Within PBEsol, monoclinic ZnSiPSb in Cc, monoclinic (+0.75% equibiaxial strain in (001)) is found to have an energy relative to the unstrained cell of 0.827 meV/atom and a mean in-plane stress, positive in tension of 0.779 GPa.

cubic CrNb3C4 in Pm-3m, cubic (-2% equibiaxial strain in (001)) was studied in r2SCAN, where its density equals 7.483 g/cm³, its mean distance to the nearest neighbour equals 2.171 Å, its shortest distance from Nb to its first shell of neighbours equals 2.171 Å, its longest distance from Nb to its first shell of neighbours equals 2.230 Å and its strain normal to the (001) plane equals 0.690 %.